Calculated properties

a parallel bilayer of GaS with its upper layer shifted 1/6 of the cell's long diagonal from AbbA AbbA stacking, under a vertical pressure of 4 GPa, sites lettered from the bottom, anions in capitals, AbbA BccB is at 1/3 by r2SCAN+rVV10 (remark: not checked against measurements) => energy (enthalpy) referenced to the AbbA BccB stacking 129.01 meV per unit cell, spacing of the atomic planes bounding the van der Waals gap 3.072 Å, electrostatic potential difference (vacuum above minus vacuum below) -4.4 mV
GaAl3P4 (space group P-43m), Au on Ga's site, an ordered alloy, with the pure elements as reservoirs by rev-vdW-DF2 with HSE06 band edges (remark: not checked against measurements) => defect formation energy with EF halfway between the VBM and CBM 2.41 eV, thermodynamically stable charge state at EF = E_VBM + Eg/2 -1 e
Hf-substituted α-Ga₂O₃ (R-3c, 1.56% Hf on the Ga site, 6.5×10²⁰ cm⁻³), periodic dopants in charge state q = 0, undoped lattice parameters from r2SCAN, w/o SOC by r²SCAN (remark: the same calculation in HSE06 missed its lab check) => optical effective mass for E ∥ c (pure host, rigid bands, equal electron count) 0.385 m₀, optical mass tensor component normal to c for undoped host bands rigidly filled to the same electron density 0.368 m₀
ferroelectric orthorhombic (Pca2_1) ZrO₂ (001) film sandwiched between short-circuited SrO-terminated SrVO₃(001) electrodes, film 8 cation planes thick, SrVO₃ (cubic perovskite) strained to fit the film, abrupt monodomain interfaces, cubic-fluorite reference for polarization by LDA on r2SCAN+rVV10 geometries (remark: not checked against measurements; the electrode is strained by up to 6.3%; sensitive to spin) => out-of-plane electric field E_film (negative if opposed to the polarization P) 3.3 MV/cm
the reaction H2* → 2 H* on Ru(10-15) precovered with 1.8 dmpd per nm², 1.69 nm² cell, dmpd: 2,4-dimethylpentadienyl by harmonic transition-state theory on optB88-vdW//rev-vdW-DF2 (remark: the same calculation in rev-vdW-DF2 missed its lab check on clean surfaces' barriers) => log10(k_rev/s⁻¹) at 300 °C, per site at unit coverages 5.9
amorphous phase of In-Ga-Zn-O with 1:1:2 cation stoichiometry, O atom (bonded to 2 In and 2 Zn; 3.84 Å from the defect) at an O vacancy (charge 0; the missing O was bonded to 1 In, 1 Ga and 2 Zn; nearest metals Zn at 1.8 Å, In at 1.9 Å, Zn at 1.9 Å, Ga at 2.5 Å and Zn at 3.4 Å) by LAK on r2SCAN geometries (remark: such values missed their lab check; a learned potential made the glass) => ¹⁷O quadrupolar coupling constant C_Q -1.20 MHz
α-cristobalite SiO2(101) with 4.9 single silanols per nm², band of the Si-H stretch of SiH bonded to two N and O (one mode per cell) at the reacting site after the step O-SiMe3* + SiH(NMe2)3 → O-SiH(NMe2)2* + SiMe3(NMe2) (earlier: SiMe3(NMe2) binds at O-H and loses NMe2 as HNMe2), 1.6 nm² cell by GGA-PBEsol (remark: such values missed their lab check in r2SCAN+rVV10; the product may have lower forms) => harmonic wavenumber 2195 cm^-1
clean cobalt (0001) surface, ordered monolayer of the thiol C12H26S (R-SH → RS* + ½ H2, R = dodecyl) by r2SCAN+rVV10 on rev-vdW-DF2 geometries (remark: not checked against measurements; a small difference, which magnifies errors) => reaction energy ΔEr per molecule inserted into the monolayer (from 3.81 to 4.76 molecules/nm², negative if downhill) -2.4 eV, reaction energy ΔEr per molecule inserted into the monolayer (from 4.76 to 5.44 molecules/nm², negative if downhill) -3.2 eV
monoclinic HfO₂(-111) bearing 2.3 terminal OH and 2.3 bridging OH per nm² (hydroxylated), reaction O-H* + Ge2H6 → O-GeH3* + GeH4 (first ligand exchange; GeH3 = germyl), computational cell spanning 1.31 nm^2 by HSE06-D3(BJ)//r2SCAN+rVV10 (remark: not checked against measurements) => energy of adsorption of the unreacted species (exothermic taken as negative) -0.87 eV, reaction energy with reactants and products at infinite separation -0.13 eV, reaction energy from isolated reactants to adsorbed products (before desorption) -0.62 eV, desorption energy of the gas-phase product 0.49 eV
In₂O₃(111) (bixbyite, Ia-3, fluorinated surface, 3.4 F/nm²), ligand transfer F* + Al(CH3)3 → CH3* + AlF(CH3)2, which hands CH3 to a top In atom (originally bonded to 3 O and 3 F), in-plane supercell area: 1.78 nm2 by r2SCAN+rVV10 (remark: this method missed its lab check on barriers; a higher saddle may lie on the way; the reagent may bind far more strongly at the surface's O) => activation energy from the adsorbed state 1.13 eV, largest cumulative energy rise from any state to a later one on the reaction and desorption pathway 2.55 eV
clean Si(001)-(2×1) surface, band of the Ge-H stretch of GeH bonded to Ge and two Si (one mode per cell) at the reacting site after the step Ge2H6(g) → Ge2H5* + H* (at the two atoms of one dimer (bare Ge and bare Ge)), slab model with a cell area of 2.4 nm² by rev-vdW-DF2 (remark: not checked against measurements; the product may have lower forms) => infrared intensity per cell for polarization perpendicular to the surface 15 km/mol
reaction Ir(C2H4)2(Cp)* → Ir(C2H4)2* + (Cp)* on Ir(211) precovered with 1.6 (Cp) per nm², periodic surface cell of 1.82 square nanometres by rev-vdW-DF2 (remark: this method missed its lab check on clean surfaces' barriers; an adsorbate's ring lies on the surface, and has nearly left its metal; the barrier may be too high, as the path starts above the reactants' lowest state; the saddle has no imaginary mode on a rigid slab) => activation energy from the adsorbed reactant 0.29 eV
amorphous In-Zn mixed oxide with a molar In-to-Zn ratio of 1:1, O atom (bonded to 2 In and 2 Zn; 3.11 Å from the defect) at an O vacancy holding one H (charge +1; as H on metal; the missing O was bonded to 1 In and 2 Zn; nearest metals Zn at 1.7 Å, Zn at 1.9 Å, In at 2.2 Å, Zn at 3.3 Å and Zn at 3.5 Å) by r²SCAN (remark: such values missed their lab check; a learned potential made the glass) => ¹⁷O quadrupolar coupling constant C_Q 1.24 MHz, η (EFG) 0.58
α-GaN, molybdenum replacing gallium (Mo_Ga), charge +2, spin 1/2, about Cs symmetry, nucleus: N with 1 Mo at 1.91 Å and 3 Ga at 2.01 to 2.05 Å, 1.91 Å from the atom with the most spin, mean of 2 alike by r2SCAN on HSE06 geometries => ¹⁴N nuclear quadrupole coupling constant 0.70 MHz, spin density integrated over the atom's Voronoi cell 0.032 electrons
complex of WH₃F₃ with AlH₂F formed when WH₂F₄ and AlH₃ exchange ligands in the gas phase, singlet state by r2SCAN-D4//ωB97X-D3(BJ) (remark: not checked against measurements) => ΔH_298 with respect to the isolated reactants -254.8 kJ mol⁻¹
GaN with Si₃N₄ films on its polar faces, N atom (bonded to 2 Si at 1.73 to 1.74 Å and 1 Ga at 1.88 Å; 2.9 Å from the defect's centre; 1.1 Å into the amorphous Si3N4 from the interface at the Ga face (0001) of GaN) at an N dangling bond (backed by two Si and one Ga) (charge -1; 1.3 Å into the amorphous Si3N4 from the interface at the Ga face (0001) of GaN) in a stack by HSE06 ΔSCF (remark: atoms' shifts narrowly missed their lab check; one small model of the interface; includes this model's interface dipole) => N 1s binding energy minus its average over interior sites of the GaN without the defect -1.04 eV